Simulation summary

With LDA, we obtain for the (001) facet of IrFe2 in C2/m (17.5 Å thin film) a density of states N(E) averaged over approximately EF ± 0.2 eV of 1.237 states/eV per atom, a spin polarisation near the Fermi level of -6.90 % and a maximum local spin moment of 2.724 μ_B.